DFT results

- LaNiAu₂ (110) surface (Cmcm), 11.5 Å film: vdW-DF3-opt2 (remark: doubtful: it includes the strain energy of another functional's geometry) surface formation energy 1.38 J/m^2
- La2ScGe2 (P4/mbm), (100) surface, 7.5 Å film: r2SCAN meta-GGA surface formation energy 1.30 J/m^2
- Ni2Si (P4/nmm), (100) surface, 15.3 Å film: DFT-LDA (remark: doubtful: it includes the strain energy of another functional's geometry) surface formation energy 2.23 J/m^2
- TiPt₂Ga (101̄0) surface (P6₃/mmc), 10.9 Å film: DFT (PBEsol) surface formation energy 2.36 J/m^2
- Hf2NiGe2 (C2/m), (010) surface, 3.9 Å film: HSE06 hybrid DFT (remark: doubtful: it includes the strain energy of another functional's geometry) surface formation energy 2.03 J/m^2
- Ti4IrCu (P4/mmm), (110) surface, 6.4 Å film: DFT-LDA (remark: doubtful: it includes the strain energy of another functional's geometry) surface formation energy 2.53 J/m^2
- Au₄Ag₃ (010) surface (Immm), 10.2 Å film: HSE06 hybrid DFT (remark: doubtful: it includes the strain energy of another functional's geometry) surface formation energy 0.92 J/m^2
- PtB (P-3m1), (11-20) surface, 6.1 Å film: r2SCAN+SOC (remark: doubtful: it includes the strain energy of another functional's geometry) surface formation energy 1.82 J/m^2
- Co2Pt (C2/m), (100) surface, 11.6 Å film: DFT (PBEsol) surface formation energy 2.59 J/m^2
- Ru4Rh3Ni (P-6m2), (11-20) surface, 5.4 Å film: r2SCAN meta-GGA surface formation energy 3.02 J/m^2
- Rb₂CaSn₂Se₄ (010) surface (C2/m), 6.2 Å film: PET-OMat-S (machine-learned potential) (remark: doubtful: the cell's symmetry or starting geometry may have kept it from a lower structure) surface formation energy 0.31 J/m^2
- HfRhCuZn (110) surface (F4̄3m), 6.6 Å film: MACE-MPA-0 (machine-learned potential) surface formation energy 1.38 J/m^2
- GdSeO₃Cl (010) surface (Pnma), 10.5 Å film: DFT (PBEsol) surface formation energy 0.39 J/m^2
- VIr₂Zn (110) surface (P4/mmm), 5.9 Å film: HSEsol (remark: doubtful: it includes the strain energy of another functional's geometry) surface formation energy 2.94 J/m^2
- Sc₅CoNi₄ (110) surface (P4/mmm), 4.4 Å film: DFT (PBEsol) surface formation energy 1.43 J/m^2
- Cs₂NaCrF₆ (110) surface (Fm3̄m), 6.1 Å film: HSE06 hybrid DFT surface formation energy 0.34 J/m^2